{"compound": "orthorhombic ordered Mg0.25Zn0.75S", "space_group": "Pmm2", "system": "P_S (next to 2 Mg and 2 Zn), +3% equibiaxial strain parallel to (001), P doping level 25%", "method": "PBEsol+U", "remark": "doubtful", "total magnetic moment per cell [Bohr magnetons]": 0.218, "largest on-site spin moment [Bohr magnetons]": 0.077}